compound	space group	case	theory	remark	result
ScPtRh2	P4/mmm, tetragonal	10 GPa	PET-OMat-S (machine-learned potential)	without LO-TO splitting	ω_max(Γ) 263 cm⁻¹
dhcp Pd	-	-	r2SCAN+rVV10	-	E − E_fcc 15.47 meV atom⁻¹
Ru2RhCo	P2/m, monoclinic	lattice parameters set to Ru2RhPt values	LDA	-	DOS near E_F (about ±0.2 eV) 1.335 states/eV per atom; mean Fermi velocity ⟨v_F⟩ 4.070 10⁵ m/s; highest spin magnetic moment among all atomic sites 0.047 μB
Nb2CrMn	Fm-3m	+2% uniaxial strain along [001]	LDA	-	V/N 13.9 Å3/atom
MgTaIr2	P4/mmm, tetragonal	-	LDA	-	V/N 15.0 Å3/atom
KZn4P2As	P4/mmm	-	PBEsol+SOC	without LO-TO splitting	ω_max(Γ) 309 cm⁻¹
CaMg3C8	Immm, orthorhombic	-	AM05	-	hole effective mass (harmonic mean over directions) 1.378 m₀
SrCaSc4O8	F-43m, cubic	+1.5% isotropic strain within the (110) plane	HSE06	-	calculated band gap 5.38 eV
Zn2LaS3	P-3m1, trigonal	-	HSE06	-	calculated band gap 0.00 eV
orthorhombic SiSe2	-	1 GPa	r2SCAN+D3(BJ)	-	lowest zone-centre optic mode frequency (negative when imaginary) 63.42 cm⁻¹; Tr(κ_L)/3 at 300 K 6.353 W/(m·K); mean κ_lat of the monoisotopic crystal at T = 300 K 6.670 W/(m·K)
HfZrNb2Si2	I4mm, tetragonal	-	HSE06	-	calculated band gap 0.00 eV
Pt7Ni	Fm-3m, cubic	-	PET-OMat-S (machine-learned potential)	-	lowest zone-centre optic mode frequency (negative when imaginary) 65.83 cm⁻¹